DFT-HSE06 predicts that the BaMnF$_4$(010) surface (Cmc2$_1$) (outermost layer F, subsurface F and Ba, from the bulk band edges) has an ionization energy of 6.5 eV.

DFT-r2SCAN gives the (001) surface of YCuHfS4 (Imma) (ending in Cu over 2 S, from the bulk band edges) an ionization energy of 5.1 eV.

DFT-r2SCAN gives the BaCaV$_2$O$_7$(101) surface (Pnma) (outermost layer a half layer of O, subsurface O, VO, O, BaVO$_2$, a half layer of O and O, from the bulk band edges) an ionization energy of 8.5 eV.

r2SCAN+U gives the (11-20) surface of CuCrO2 (R-3m) (ending in CuCrO2 over CuCrO2, from the bulk band edges) an ionization energy of 4.6 eV.